Relaxed structures from a DFT study of Pd at the coincidence interface of Cu(111) with two sheets of graphene

They can include metastable forms and reference structures, such as a clean host or a free molecule. Learned potentials proposed many of the starting structures, and made any amorphous part.

A periodic cell (Cu107Pd), relaxed in r2SCAN+rVV10:
108
Lattice="10.6787 0 0 0 10.6787 0 0 0 10.6787" pbc="T T T"
Cu 3.56 0 0
Pd 7.119 0 0
Cu 10.677 0 0
Cu 1.78 1.78 0
Cu 5.308 1.81 0
Cu 8.928 1.81 0
Cu 0.007 3.567 0
Cu 3.551 3.567 0
Cu 7.118 3.559 0
Cu 1.779 5.339 0
Cu 5.338 5.339 0
Cu 8.899 5.339 0
Cu 0.008 7.111 0
Cu 3.551 7.111 0
Cu 7.119 7.119 0
Cu 1.779 8.898 0
Cu 5.309 8.868 0.001
Cu 8.929 8.869 0.001
Cu 1.78 0 1.781
Cu 5.308 0 1.81
Cu 8.928 0.001 1.81
Cu 0.007 1.784 1.784
Cu 3.551 1.784 1.784
Cu 7.117 1.81 1.81
Cu 1.779 3.562 1.782
Cu 5.334 3.567 1.784
Cu 8.903 3.567 1.785
Cu 0.002 5.339 1.783
Cu 3.556 5.339 1.783
Cu 7.119 5.339 1.781
Cu 1.779 7.117 1.783
Cu 5.334 7.111 1.785
Cu 8.903 7.112 1.784
Cu 0.007 8.895 1.785
Cu 3.551 8.894 1.784
Cu 7.118 8.868 1.811
Cu 0.007 0 3.567
Cu 3.551 0 3.568
Cu 7.118 0 3.558
Cu 1.779 1.782 3.562
Cu 5.335 1.784 3.568
Cu 8.902 1.784 3.567
Cu 0.002 3.562 3.562
Cu 3.557 3.561 3.562
Cu 7.118 3.567 3.568
Cu 1.779 5.339 3.562
Cu 5.336 5.339 3.563
Cu 8.901 5.339 3.562
Cu 0.001 7.117 3.562
Cu 3.557 7.117 3.562
Cu 7.118 7.111 3.568
Cu 1.779 8.896 3.563
Cu 5.335 8.894 3.568
Cu 8.903 8.895 3.567
Cu 1.779 0 5.339
Cu 5.338 -0.001 5.34
Cu 8.899 0 5.339
Cu 0.002 1.783 5.339
Cu 3.557 1.782 5.34
Cu 7.118 1.78 5.34
Cu 1.779 3.561 5.34
Cu 5.336 3.562 5.34
Cu 8.901 3.562 5.339
Cu 0.001 5.339 5.339
Cu 3.557 5.339 5.34
Cu 7.119 5.339 5.339
Cu 1.779 7.117 5.339
Cu 5.336 7.116 5.34
Cu 8.901 7.117 5.339
Cu 0.002 8.896 5.339
Cu 3.557 8.896 5.34
Cu 7.119 8.898 5.339
Cu 0.007 0 7.111
Cu 3.551 -0.001 7.112
Cu 7.119 -0.001 7.121
Cu 1.779 1.782 7.116
Cu 5.335 1.783 7.112
Cu 8.902 1.784 7.111
Cu 0.002 3.562 7.117
Cu 3.557 3.562 7.117
Cu 7.119 3.567 7.111
Cu 1.779 5.339 7.117
Cu 5.336 5.339 7.117
Cu 8.901 5.34 7.116
Cu 0.002 7.117 7.117
Cu 3.557 7.117 7.117
Cu 7.119 7.111 7.111
Cu 1.779 8.896 7.117
Cu 5.335 8.894 7.112
Cu 8.903 8.894 7.111
Cu 1.779 0 8.898
Cu 5.309 -0.001 8.869
Cu 8.929 0 8.869
Cu 0.007 1.784 8.895
Cu 3.551 1.784 8.894
Cu 7.119 1.81 8.868
Cu 1.78 3.562 8.896
Cu 5.335 3.567 8.894
Cu 8.903 3.568 8.894
Cu 0.003 5.339 8.896
Cu 3.557 5.339 8.896
Cu 7.118 5.34 8.898
Cu 1.78 7.116 8.896
Cu 5.334 7.112 8.894
Cu 8.903 7.111 8.895
Cu 0.007 8.894 8.895
Cu 3.551 8.895 8.895
Cu 7.12 8.868 8.869

A periodic cell (Cu108Pd), relaxed in r2SCAN+rVV10:
109
Lattice="10.6787 0 0 0 10.6787 0 0 0 10.6787" pbc="T T T"
Cu 0.07 7.159 0.071
Cu 3.485 7.158 0.071
Pd 1.78 0.043 1.779
Cu 5.404 0.12 1.779
Cu 8.831 0.118 1.778
Cu 7.118 1.823 1.778
Cu 3.592 1.866 1.778
Cu 10.643 1.863 1.778
Cu 5.427 3.544 1.778
Cu 8.807 3.541 1.778
Cu 1.777 3.62 1.778
Cu 3.821 5.24 1.778
Cu 10.408 5.239 1.776
Cu 7.119 5.381 1.778
Cu 1.773 6.085 1.78
Cu 5.37 7.165 1.778
Cu 8.865 7.166 1.778
Cu 1.782 8.17 1.778
Cu 7.116 8.961 1.779
Cu 3.824 9.068 1.78
Cu 10.416 9.067 1.779
Cu 0.071 7.157 3.486
Cu 3.486 7.158 3.485
Cu 3.61 0.085 3.61
Cu 7.118 0.052 3.586
Cu 10.625 0.084 3.611
Cu 5.364 1.834 3.588
Cu 8.873 1.834 3.588
Cu 1.777 1.866 3.592
Cu 3.593 3.585 3.594
Cu 7.118 3.609 3.591
Cu 10.643 3.588 3.593
Cu 5.373 5.391 3.597
Cu 8.862 5.391 3.599
Cu 7.118 7.17 3.567
Cu 5.373 8.946 3.598
Cu 8.864 8.946 3.596
Cu 1.78 5.24 3.826
Cu 1.777 9.067 3.823
Cu 5.328 7.17 5.328
Cu 8.907 7.17 5.329
Cu 5.36 0.048 5.36
Cu 8.875 0.048 5.36
Cu 1.778 0.12 5.404
Cu 3.587 1.833 5.364
Cu 7.118 1.832 5.359
Cu 10.648 1.834 5.364
Cu 1.778 3.542 5.429
Cu 5.357 3.614 5.357
Cu 8.879 3.613 5.358
Cu 3.599 5.392 5.374
Cu 7.117 5.404 5.357
Cu 10.638 5.391 5.374
Cu 1.778 7.165 5.371
Cu 3.596 8.946 5.372
Cu 7.118 8.936 5.356
Cu 10.639 8.946 5.373
Cu 7.118 0.042 7.118
Cu 3.585 0.052 7.117
Cu 10.651 0.051 7.118
Cu 1.778 1.823 7.118
Cu 5.357 1.831 7.117
Cu 8.878 1.83 7.118
Cu 3.59 3.609 7.117
Cu 7.118 3.618 7.118
Cu 10.645 3.609 7.118
Cu 1.779 5.381 7.118
Cu 5.357 5.404 7.118
Cu 8.878 5.404 7.118
Cu 3.566 7.17 7.118
Cu 7.118 7.171 7.118
Cu 10.669 7.17 7.118
Cu 5.355 8.936 7.117
Cu 8.88 8.936 7.118
Cu 1.778 8.961 7.117
Cu 1.779 0.118 8.831
Cu 1.778 3.543 8.808
Cu 5.359 0.048 8.875
Cu 8.876 0.047 8.876
Cu 3.588 1.833 8.871
Cu 7.118 1.83 8.877
Cu 10.648 1.833 8.872
Cu 5.358 3.614 8.877
Cu 8.878 3.614 8.877
Cu 3.598 5.392 8.861
Cu 7.117 5.404 8.878
Cu 10.637 5.391 8.862
Cu 1.778 7.166 8.865
Cu 5.328 7.17 8.907
Cu 8.908 7.17 8.907
Cu 3.596 8.946 8.863
Cu 7.118 8.936 8.88
Cu 10.639 8.946 8.863
Cu 1.778 5.242 10.411
Cu 1.779 9.066 10.413
Cu 3.61 0.083 10.625
Cu 7.117 0.051 10.65
Cu 10.627 0.083 10.626
Cu 5.362 1.834 10.647
Cu 8.872 1.832 10.646
Cu 1.78 1.864 10.643
Cu 3.592 3.587 10.641
Cu 7.117 3.609 10.644
Cu 10.642 3.585 10.641
Cu 5.372 5.391 10.638
Cu 8.862 5.391 10.635
Cu 5.372 8.946 10.639
Cu 8.863 8.946 10.64
Cu 7.118 7.17 10.669

A periodic cell (C52Cu83Pd), relaxed in r2SCAN+rVV10 with the first 38 atoms held:
136
Lattice="7.5521 4.3602 0 -7.5521 4.3602 0 0 0 22.0995" pbc="T T T"
C -0.976 0.972 15.995
C 1.734 1.643 15.992
C 3.09 1.979 15.993
C -0.589 2.314 15.988
C 0.766 2.649 15.987
C -2.912 2.985 15.992
C -1.557 3.321 15.987
C 3.477 3.32 15.992
C -5.236 3.655 15.992
C 4.833 3.656 15.995
C -3.881 3.991 15.993
C 1.154 3.991 15.98
C 2.509 4.326 15.987
C -6.204 4.662 15.993
C -1.17 4.662 15.98
C 0.186 4.997 15.978
C 5.22 4.997 15.995
C -3.493 5.333 15.992
C -2.138 5.668 15.987
C 2.897 5.668 15.988
C 4.252 6.003 15.995
C 0.573 6.339 15.98
C 1.929 6.674 15.987
C -1.75 7.01 15.988
C -0.395 7.345 15.987
C -0.008 8.686 15.992
Cu -1.072 1.363 19.25
Cu 5.219 3.543 19.25
Cu 3.962 5.725 19.25
Cu 1.446 1.365 19.251
Cu -4.851 3.544 19.251
Cu -2.331 3.541 19.253
Cu 0.188 3.544 19.256
Cu 2.705 3.545 19.253
Cu -3.59 5.722 19.251
Cu -1.074 5.722 19.256
Cu 1.443 5.726 19.256
Cu 0.183 7.905 19.253
Cu -2.329 2.092 1.232
Cu 0.19 2.093 1.233
Cu 2.708 2.092 1.233
Cu -6.104 4.273 1.233
Cu -3.587 4.272 1.233
Cu -1.069 4.272 1.233
Cu 1.449 4.273 1.233
Cu 3.967 4.272 1.232
Cu 6.483 4.273 1.233
Cu -2.328 6.453 1.233
Cu 0.189 6.454 1.234
Cu 2.707 6.453 1.233
Cu -1.071 1.365 3.284
Cu 1.447 1.365 3.284
Cu -4.847 3.545 3.288
Cu -2.329 3.544 3.285
Cu 0.188 3.545 3.286
Cu 2.706 3.544 3.284
Cu 5.223 3.545 3.287
Cu -3.587 5.724 3.288
Cu -1.07 5.725 3.285
Cu 1.446 5.726 3.285
Cu 3.963 5.724 3.287
Cu 0.188 7.907 3.287
Cu 0.189 0.644 5.34
Cu -3.586 2.818 5.339
Cu -1.069 2.819 5.339
Cu 1.448 2.819 5.34
Cu 3.964 2.818 5.339
Cu -4.846 5.001 5.339
Cu -2.324 4.996 5.341
Cu 0.189 4.998 5.34
Cu 2.702 4.996 5.34
Cu 5.224 5 5.338
Cu -1.069 7.177 5.338
Cu 1.446 7.178 5.339
Cu -2.322 2.096 7.387
Cu 0.192 2.092 7.392
Cu 2.707 2.095 7.389
Cu -6.102 4.273 7.381
Cu -3.586 4.275 7.381
Cu -1.07 4.275 7.394
Cu 1.453 4.275 7.394
Cu 3.969 4.275 7.379
Cu 6.487 4.272 7.378
Cu 0.192 6.45 7.39
Cu -2.327 6.453 7.381
Cu 2.71 6.455 7.381
Cu -1.089 1.331 9.423
Cu 1.47 1.331 9.429
Cu -4.846 3.546 9.416
Cu -2.37 3.546 9.428
Cu 2.751 3.546 9.428
Cu 5.227 3.545 9.411
Cu -3.586 5.726 9.419
Cu 3.967 5.725 9.413
Cu -1.089 5.762 9.429
Cu 1.471 5.761 9.429
Cu 0.191 7.907 9.417
Pd 0.19 3.547 9.546
C 0.346 1.33 12.689
C 1.701 1.665 12.685
C -1.978 2.001 12.693
C -0.623 2.336 12.682
C -4.301 2.672 12.689
C -2.946 3.008 12.688
C 2.089 3.007 12.682
C 3.444 3.343 12.689
C -5.27 3.678 12.687
C -0.235 3.678 12.664
C 1.121 4.014 12.67
C 6.155 4.013 12.697
C -2.559 4.349 12.681
C 7.511 4.348 12.694
C -1.204 4.685 12.674
C 3.831 4.685 12.694
C -4.883 5.02 12.686
C 5.187 5.02 12.699
C -3.527 5.356 12.683
C 1.508 5.356 12.679
C 2.863 5.691 12.689
C -0.816 6.026 12.68
C 0.539 6.362 12.682
C -3.14 6.697 12.688
C -1.785 7.032 12.69
C 0.927 7.703 12.688
Cu 0.185 0.637 21.285
Cu -3.592 2.817 21.284
Cu -1.074 2.816 21.285
Cu 1.445 2.816 21.286
Cu 3.961 2.816 21.284
Cu -4.85 4.997 21.284
Cu -2.333 4.996 21.286
Cu 0.185 4.997 21.288
Cu 2.703 4.997 21.285
Cu 5.22 4.996 21.282
Cu -1.075 7.177 21.285
Cu 1.443 7.177 21.286

A periodic cell (C52Cu83Pd), relaxed in r2SCAN+rVV10 with the first 38 atoms held:
136
Lattice="7.5521 4.3602 0 -7.5521 4.3602 0 0 0 22.0995" pbc="T T T"
C -0.976 0.972 15.995
C 1.734 1.643 15.992
C 3.09 1.979 15.993
C -0.589 2.314 15.988
C 0.766 2.649 15.987
C -2.912 2.985 15.992
C -1.557 3.321 15.987
C 3.477 3.32 15.992
C -5.236 3.655 15.992
C 4.833 3.656 15.995
C -3.881 3.991 15.993
C 1.154 3.991 15.98
C 2.509 4.326 15.987
C -6.204 4.662 15.993
C -1.17 4.662 15.98
C 0.186 4.997 15.978
C 5.22 4.997 15.995
C -3.493 5.333 15.992
C -2.138 5.668 15.987
C 2.897 5.668 15.988
C 4.252 6.003 15.995
C 0.573 6.339 15.98
C 1.929 6.674 15.987
C -1.75 7.01 15.988
C -0.395 7.345 15.987
C -0.008 8.686 15.992
Cu -1.072 1.363 19.25
Cu 5.219 3.543 19.25
Cu 3.962 5.725 19.25
Cu 1.446 1.365 19.251
Cu -4.851 3.544 19.251
Cu -2.331 3.541 19.253
Cu 0.188 3.544 19.256
Cu 2.705 3.545 19.253
Cu -3.59 5.722 19.251
Cu -1.074 5.722 19.256
Cu 1.443 5.726 19.256
Cu 0.183 7.905 19.253
Cu -2.328 2.093 1.232
Cu 0.189 2.094 1.233
Cu 2.707 2.094 1.233
Cu -6.105 4.274 1.233
Cu -3.587 4.273 1.232
Cu -1.069 4.273 1.234
Cu 1.448 4.273 1.234
Cu 3.966 4.273 1.232
Cu 6.482 4.274 1.233
Cu -2.328 6.454 1.233
Cu 0.188 6.453 1.234
Cu 2.706 6.454 1.233
Cu -1.07 1.365 3.287
Cu 1.446 1.366 3.284
Cu -4.848 3.546 3.285
Cu -2.331 3.545 3.284
Cu 0.187 3.546 3.288
Cu 2.705 3.547 3.288
Cu 5.222 3.546 3.287
Cu -3.589 5.726 3.284
Cu -1.073 5.725 3.288
Cu 1.445 5.726 3.285
Cu 3.963 5.726 3.284
Cu 0.187 7.906 3.285
Cu 0.192 0.637 5.34
Cu -3.589 2.82 5.339
Cu -1.072 2.819 5.339
Cu 1.448 2.819 5.339
Cu 3.963 2.818 5.339
Cu -4.847 4.999 5.34
Cu -2.334 4.997 5.341
Cu 0.188 5.001 5.34
Cu 2.705 5.005 5.341
Cu 5.222 5.001 5.337
Cu -1.069 7.179 5.339
Cu 1.446 7.18 5.34
Cu -2.331 2.097 7.387
Cu 0.19 2.096 7.381
Cu 2.708 2.091 7.39
Cu -6.105 4.277 7.393
Cu -3.584 4.276 7.393
Cu -1.067 4.276 7.382
Cu 1.45 4.274 7.382
Cu 3.966 4.273 7.379
Cu 6.483 4.277 7.378
Cu -2.325 6.454 7.381
Cu 0.194 6.457 7.391
Cu 2.707 6.453 7.393
Cu -1.073 1.37 9.413
Cu 1.425 1.404 9.43
Cu -2.29 3.549 9.427
Cu 0.187 3.548 9.416
Cu 2.707 3.544 9.418
Cu 5.224 3.547 9.411
Cu -1.068 5.728 9.419
Cu 1.427 5.69 9.431
Cu 3.983 5.69 9.424
Cu -3.564 5.762 9.43
Cu 0.147 7.911 9.426
Pd -4.848 3.548 9.546
C 0.019 0.029 12.687
C 0.407 1.371 12.686
C 1.762 1.707 12.68
C -1.917 2.042 12.695
C -0.561 2.377 12.692
C -4.24 2.713 12.674
C -2.884 3.049 12.687
C 2.15 3.048 12.684
C 3.505 3.384 12.689
C -5.209 3.719 12.663
C -0.174 3.719 12.687
C 1.181 4.055 12.684
C 6.216 4.054 12.696
C -2.498 4.39 12.686
C -1.142 4.725 12.687
C 3.892 4.726 12.693
C -4.821 5.062 12.673
C 5.248 5.061 12.698
C -3.466 5.397 12.682
C 1.568 5.396 12.681
C 2.924 5.731 12.684
C -0.756 6.067 12.686
C 0.6 6.402 12.682
C -3.079 6.738 12.689
C -1.724 7.073 12.692
C 0.987 7.744 12.676
Cu 0.184 0.638 21.285
Cu -3.592 2.816 21.284
Cu -1.074 2.817 21.285
Cu 1.444 2.816 21.286
Cu 3.961 2.816 21.284
Cu -4.85 4.997 21.284
Cu -2.333 4.996 21.286
Cu 0.185 4.997 21.288
Cu 2.702 4.997 21.286
Cu 5.219 4.997 21.282
Cu -1.075 7.178 21.285
Cu 1.442 7.178 21.286

A periodic cell (C52Cu83Pd), relaxed in r2SCAN+rVV10 with the first 38 atoms held:
136
Lattice="7.5521 4.3602 0 -7.5521 4.3602 0 0 0 22.0995" pbc="T T T"
C -0.976 0.972 15.995
C 1.734 1.643 15.992
C 3.09 1.979 15.993
C -0.589 2.314 15.988
C 0.766 2.649 15.987
C -2.912 2.985 15.992
C -1.557 3.321 15.987
C 3.477 3.32 15.992
C -5.236 3.655 15.992
C 4.833 3.656 15.995
C -3.881 3.991 15.993
C 1.154 3.991 15.98
C 2.509 4.326 15.987
C -6.204 4.662 15.993
C -1.17 4.662 15.98
C 0.186 4.997 15.978
C 5.22 4.997 15.995
C -3.493 5.333 15.992
C -2.138 5.668 15.987
C 2.897 5.668 15.988
C 4.252 6.003 15.995
C 0.573 6.339 15.98
C 1.929 6.674 15.987
C -1.75 7.01 15.988
C -0.395 7.345 15.987
C -0.008 8.686 15.992
Cu -1.072 1.363 19.25
Cu 5.219 3.543 19.25
Cu 3.962 5.725 19.25
Cu 1.446 1.365 19.251
Cu -4.851 3.544 19.251
Cu -2.331 3.541 19.253
Cu 0.188 3.544 19.256
Cu 2.705 3.545 19.253
Cu -3.59 5.722 19.251
Cu -1.074 5.722 19.256
Cu 1.443 5.726 19.256
Cu 0.183 7.905 19.253
Cu -2.329 2.093 1.232
Cu 0.189 2.094 1.233
Cu 2.707 2.093 1.233
Cu -6.104 4.274 1.232
Cu -3.587 4.272 1.233
Cu -1.07 4.272 1.234
Cu 1.449 4.272 1.234
Cu 3.965 4.273 1.232
Cu 6.483 4.273 1.232
Cu -2.328 6.453 1.233
Cu 0.189 6.454 1.233
Cu 2.707 6.453 1.233
Cu -1.071 1.366 3.284
Cu 1.446 1.366 3.284
Cu -4.848 3.545 3.284
Cu -2.33 3.545 3.288
Cu 0.188 3.547 3.288
Cu 2.705 3.545 3.288
Cu 5.222 3.545 3.284
Cu -3.59 5.724 3.287
Cu -1.072 5.726 3.285
Cu 1.446 5.726 3.285
Cu 3.965 5.725 3.287
Cu 0.187 7.906 3.285
Cu 0.188 0.639 5.339
Cu -3.59 2.819 5.338
Cu -1.069 2.818 5.338
Cu 1.446 2.818 5.34
Cu 3.966 2.818 5.338
Cu -4.851 4.997 5.34
Cu -2.329 5 5.339
Cu 0.188 5.004 5.341
Cu 2.705 5.001 5.338
Cu 5.227 4.997 5.339
Cu -1.07 7.179 5.339
Cu 1.446 7.18 5.339
Cu -2.329 2.095 7.378
Cu 0.192 2.091 7.389
Cu 2.71 2.094 7.381
Cu -6.1 4.277 7.391
Cu -3.585 4.276 7.38
Cu -1.067 4.272 7.381
Cu 1.449 4.273 7.382
Cu 3.965 4.275 7.378
Cu 6.482 4.276 7.39
Cu -2.323 6.455 7.389
Cu 0.191 6.452 7.393
Cu 2.704 6.457 7.388
Cu -1.093 1.403 9.423
Cu 1.47 1.404 9.43
Cu -4.806 3.548 9.428
Cu -2.331 3.546 9.413
Cu 0.188 3.546 9.418
Cu 2.707 3.546 9.415
Cu 5.183 3.546 9.423
Cu -3.586 5.726 9.419
Cu -1.09 5.69 9.429
Cu 1.467 5.69 9.43
Cu 3.962 5.726 9.413
Pd 0.19 7.91 9.542
C 0.307 1.366 12.683
C 1.663 1.701 12.679
C -2.016 2.037 12.694
C -0.661 2.372 12.689
C -4.34 2.708 12.684
C -2.984 3.043 12.69
C 2.05 3.043 12.683
C 3.405 3.379 12.689
C -5.308 3.714 12.675
C -0.274 3.713 12.683
C 1.082 4.049 12.681
C 6.115 4.049 12.692
C -2.597 4.384 12.687
C 7.471 4.385 12.677
C -1.242 4.72 12.685
C 3.792 4.72 12.693
C -4.921 5.055 12.679
C 5.148 5.055 12.698
C -3.566 5.391 12.684
C 1.469 5.391 12.678
C 2.824 5.726 12.685
C -0.855 6.061 12.684
C 0.5 6.396 12.676
C -3.179 6.732 12.69
C -1.824 7.068 12.692
C 0.888 7.738 12.668
Cu 0.185 0.638 21.284
Cu -3.593 2.817 21.284
Cu -1.074 2.816 21.285
Cu 1.445 2.816 21.286
Cu 3.961 2.816 21.284
Cu -4.85 4.997 21.285
Cu -2.333 4.996 21.285
Cu 0.185 4.996 21.288
Cu 2.702 4.997 21.285
Cu 5.219 4.997 21.283
Cu -1.075 7.177 21.285
Cu 1.443 7.178 21.286

A periodic cell (C52Cu83Pd), relaxed in r2SCAN+rVV10 with the first 38 atoms held:
136
Lattice="7.5521 4.3602 0 -7.5521 4.3602 0 0 0 22.0995" pbc="T T T"
C -0.976 0.972 15.995
C 1.734 1.643 15.992
C 3.09 1.979 15.993
C -0.589 2.314 15.988
C 0.766 2.649 15.987
C -2.912 2.985 15.992
C -1.557 3.321 15.987
C 3.477 3.32 15.992
C -5.236 3.655 15.992
C 4.833 3.656 15.995
C -3.881 3.991 15.993
C 1.154 3.991 15.98
C 2.509 4.326 15.987
C -6.204 4.662 15.993
C -1.17 4.662 15.98
C 0.186 4.997 15.978
C 5.22 4.997 15.995
C -3.493 5.333 15.992
C -2.138 5.668 15.987
C 2.897 5.668 15.988
C 4.252 6.003 15.995
C 0.573 6.339 15.98
C 1.929 6.674 15.987
C -1.75 7.01 15.988
C -0.395 7.345 15.987
C -0.008 8.686 15.992
Cu -1.072 1.363 19.25
Cu 5.219 3.543 19.25
Cu 3.962 5.725 19.25
Cu 1.446 1.365 19.251
Cu -4.851 3.544 19.251
Cu -2.331 3.541 19.253
Cu 0.188 3.544 19.256
Cu 2.705 3.545 19.253
Cu -3.59 5.722 19.251
Cu -1.074 5.722 19.256
Cu 1.443 5.726 19.256
Cu 0.183 7.905 19.253
Cu -2.327 2.093 1.231
Cu 0.191 2.093 1.233
Cu 2.708 2.092 1.233
Cu -6.104 4.274 1.233
Cu -3.586 4.273 1.232
Cu -1.068 4.274 1.234
Cu 1.449 4.273 1.234
Cu 3.967 4.273 1.231
Cu 6.484 4.273 1.232
Cu -2.327 6.453 1.233
Cu 0.189 6.454 1.234
Cu 2.707 6.453 1.232
Cu -1.07 1.365 3.283
Cu 1.448 1.366 3.287
Cu -4.846 3.546 3.284
Cu -2.329 3.546 3.283
Cu 0.188 3.545 3.287
Cu 2.706 3.546 3.284
Cu 5.224 3.546 3.283
Cu -3.587 5.727 3.287
Cu -1.07 5.726 3.288
Cu 1.447 5.726 3.284
Cu 3.965 5.726 3.284
Cu 0.19 7.906 3.287
Cu 0.188 0.639 5.338
Cu -3.586 2.819 5.337
Cu -1.072 2.818 5.339
Cu 1.45 2.821 5.339
Cu 3.966 2.823 5.339
Cu -4.844 4.998 5.338
Cu -2.328 4.998 5.339
Cu 0.192 4.999 5.339
Cu 2.708 5 5.338
Cu 5.225 5 5.337
Cu -1.069 7.181 5.339
Cu 1.452 7.178 5.34
Cu -2.321 2.097 7.386
Cu 0.196 2.097 7.38
Cu 2.712 2.092 7.381
Cu -6.103 4.276 7.381
Cu -3.584 4.271 7.388
Cu -1.063 4.276 7.381
Cu 1.456 4.277 7.389
Cu 3.969 4.27 7.387
Cu 6.483 4.277 7.387
Cu -2.325 6.452 7.381
Cu 0.192 6.457 7.382
Cu 2.706 6.457 7.389
Cu -1.026 1.372 9.423
Cu 1.451 1.369 9.416
Cu 0.193 3.549 9.418
Cu 2.691 3.509 9.428
Cu 5.248 3.51 9.425
Cu -4.867 3.581 9.427
Cu -2.306 3.583 9.425
Cu -3.585 5.724 9.419
Cu -1.067 5.728 9.416
Cu 1.409 5.727 9.429
Cu 0.19 7.91 9.418
Pd 3.968 5.726 9.532
C 0.261 1.322 12.686
C 1.616 1.658 12.679
C -2.062 1.993 12.699
C -0.707 2.328 12.692
C -4.386 2.665 12.689
C -3.03 3 12.695
C 2.004 3 12.679
C 3.359 3.335 12.683
C -5.354 3.671 12.682
C -0.32 3.67 12.683
C 1.036 4.006 12.679
C 6.07 4.005 12.691
C -2.643 4.341 12.687
C 7.426 4.341 12.686
C -1.288 4.677 12.683
C 3.746 4.677 12.688
C -4.967 5.012 12.68
C 5.103 5.012 12.696
C -3.612 5.348 12.681
C 1.423 5.348 12.679
C 2.778 5.683 12.685
C -0.901 6.018 12.679
C 0.455 6.354 12.679
C -3.225 6.689 12.682
C -1.869 7.024 12.684
C 0.842 7.695 12.68
Cu 0.185 0.638 21.284
Cu -3.592 2.817 21.284
Cu -1.074 2.816 21.285
Cu 1.445 2.817 21.285
Cu 3.962 2.816 21.285
Cu -4.85 4.997 21.284
Cu -2.333 4.996 21.285
Cu 0.185 4.997 21.287
Cu 2.703 4.997 21.285
Cu 5.22 4.997 21.282
Cu -1.075 7.177 21.285
Cu 1.443 7.178 21.286

A periodic cell (C52Cu83Pd), relaxed in r2SCAN+rVV10 with the first 38 atoms held:
136
Lattice="7.5521 4.3602 0 -7.5521 4.3602 0 0 0 22.0995" pbc="T T T"
C -0.976 0.972 15.995
C 1.734 1.643 15.992
C 3.09 1.979 15.993
C -0.589 2.314 15.988
C 0.766 2.649 15.987
C -2.912 2.985 15.992
C -1.557 3.321 15.987
C 3.477 3.32 15.992
C -5.236 3.655 15.992
C 4.833 3.656 15.995
C -3.881 3.991 15.993
C 1.154 3.991 15.98
C 2.509 4.326 15.987
C -6.204 4.662 15.993
C -1.17 4.662 15.98
C 0.186 4.997 15.978
C 5.22 4.997 15.995
C -3.493 5.333 15.992
C -2.138 5.668 15.987
C 2.897 5.668 15.988
C 4.252 6.003 15.995
C 0.573 6.339 15.98
C 1.929 6.674 15.987
C -1.75 7.01 15.988
C -0.395 7.345 15.987
C -0.008 8.686 15.992
Cu -1.072 1.363 19.25
Cu 5.219 3.543 19.25
Cu 3.962 5.725 19.25
Cu 1.446 1.365 19.251
Cu -4.851 3.544 19.251
Cu -2.331 3.541 19.253
Cu 0.188 3.544 19.256
Cu 2.705 3.545 19.253
Cu -3.59 5.722 19.251
Cu -1.074 5.722 19.256
Cu 1.443 5.726 19.256
Cu 0.183 7.905 19.253
Cu -2.33 2.094 1.232
Cu 0.189 2.093 1.229
Cu 2.708 2.092 1.229
Cu -6.104 4.273 1.227
Cu -3.586 4.273 1.229
Cu -1.069 4.272 1.236
Cu 1.449 4.27 1.233
Cu 3.966 4.272 1.234
Cu 6.483 4.274 1.229
Cu -2.325 6.454 1.232
Cu 0.19 6.452 1.23
Cu 2.706 6.452 1.229
Cu -1.075 1.368 3.278
Cu 1.448 1.367 3.277
Cu -4.845 3.545 3.277
Cu -2.331 3.547 3.287
Cu 0.189 3.542 3.288
Cu 2.707 3.542 3.287
Cu 5.227 3.547 3.287
Cu -3.581 5.728 3.278
Cu -1.066 5.727 3.288
Cu 1.447 5.72 3.28
Cu 3.962 5.727 3.287
Cu 0.188 7.906 3.277
Cu 0.172 0.649 5.312
Cu -3.591 2.822 5.344
Cu -1.074 2.822 5.339
Cu 1.45 2.814 5.345
Cu 3.973 2.821 5.338
Cu -4.827 5.01 5.312
Cu -2.322 5.002 5.339
Cu 0.191 4.993 5.34
Cu 2.707 4.993 5.339
Cu 5.22 5.003 5.337
Cu -1.064 7.181 5.344
Cu 1.448 7.159 5.312
Cu -2.323 2.094 7.389
Cu 0.177 2.128 7.397
Cu 2.73 2.128 7.397
Pd -6.099 4.276 7.415
Cu -3.545 4.273 7.397
Cu -1.065 4.275 7.394
Cu 1.453 4.275 7.393
Cu 3.97 4.274 7.39
Cu 6.45 4.274 7.395
Cu 0.174 6.423 7.398
Cu 2.73 6.423 7.396
Cu -2.323 6.454 7.392
Cu -1.064 1.367 9.426
Cu -2.318 3.541 9.435
Cu 5.22 3.541 9.433
Cu 0.193 3.558 9.439
Cu 2.711 3.556 9.436
Cu -3.585 5.724 9.431
Cu -1.075 5.722 9.438
Cu 1.451 5.729 9.431
Cu 3.978 5.721 9.432
Cu 1.452 1.405 9.485
Cu -4.813 3.528 9.484
Cu 0.162 7.891 9.483
C 0.302 1.278 12.693
C 1.657 1.614 12.687
C -2.021 1.949 12.707
C -0.666 2.284 12.699
C -4.345 2.62 12.699
C -2.989 2.956 12.703
C 2.045 2.956 12.693
C 3.4 3.291 12.699
C -5.313 3.626 12.689
C -0.279 3.626 12.693
C 1.077 3.962 12.693
C 6.111 3.961 12.703
C -2.602 4.297 12.696
C -1.247 4.633 12.694
C 3.788 4.633 12.706
C -4.926 4.968 12.688
C 5.143 4.968 12.709
C -3.571 5.304 12.692
C 1.464 5.304 12.693
C 2.819 5.639 12.701
C -0.86 5.974 12.692
C 0.495 6.309 12.691
C -3.184 6.645 12.697
C -1.829 6.98 12.699
C 0.883 7.651 12.689
C -0.086 8.657 12.694
Cu 0.185 0.638 21.282
Cu -3.592 2.816 21.283
Cu -1.074 2.817 21.285
Cu 1.445 2.816 21.285
Cu 3.963 2.816 21.284
Cu -4.849 4.997 21.282
Cu -2.332 4.996 21.285
Cu 0.185 4.996 21.288
Cu 2.703 4.996 21.285
Cu 5.219 4.997 21.283
Cu -1.074 7.177 21.284
Cu 1.443 7.177 21.284
